GGA-PBEsol run on Ga4BP5 (R3m, no. 160) finished: enthalpy of formation = -0.26 eV per atom
GGA-PBEsol run on B19 MoPt finished: enthalpy of formation = -0.36 eV per atom
HSE06 run on Mg4TeS3 (Cm, no. 8) finished: enthalpy of formation = -1.38 eV per atom
SevenNet-l3i5 (machine-learned potential) run on Sr2CuF8 (C2/m, no. 12) finished: enthalpy of formation = -2.67 eV per atom
rev-vdW-DF2 run on Ca2Pt2SiGe (P2_1, no. 4) (remark: doubtful: it includes the strain energy of another functional's geometry) finished: enthalpy of formation = -0.91 eV per atom
MACE-MPA-0 (machine-learned potential) run on TaNbMnB4 (Imm2, no. 44) finished: enthalpy of formation = -0.65 eV per atom
GGA-PBEsol run on Ni5Cu4 (I4/mmm, no. 139) finished: enthalpy of formation = 0.03 eV per atom
GGA-PBEsol run on ZrNb3Ti2Ge4 (Amm2, no. 38) finished: enthalpy of formation = -0.69 eV per atom
GGA-PBEsol run on YSc3Al2N6 (Cm, no. 8) finished: enthalpy of formation = -1.65 eV per atom
HSE06 run on Sr3MgHf2Zr2Sb8 (C2/m, no. 12) (remark: doubtful: it includes the strain energy of another functional's geometry) finished: enthalpy of formation = -0.79 eV per atom
optB86b-vdW run on BiF2Cl (Cmcm, no. 63) (remark: doubtful: it includes the strain energy of another functional's geometry) finished: enthalpy of formation = -2.10 eV per atom
HSE06 run on Ag4Au4Sn (Imm2, no. 44) finished: enthalpy of formation = -0.06 eV per atom
BLYP run on SrAu2SnSe3S (P1, no. 1) (remark: doubtful: it includes the strain energy of another functional's geometry) finished: enthalpy of formation = -0.66 eV per atom
rMS-RPBEl run on YPd2Si (Pnma, no. 62) (remark: doubtful: it includes the strain energy of another functional's geometry) finished: enthalpy of formation = -1.02 eV per atom
HSE06 run on LaFeIrSi2 (I-4m2, no. 119) (remark: doubtful: it includes the strain energy of another functional's geometry) finished: enthalpy of formation = -0.70 eV per atom
LDA run on Ga3AlSbAs3 (Amm2, no. 38) (remark: doubtful: it includes the strain energy of another functional's geometry) finished: enthalpy of formation = -0.25 eV per atom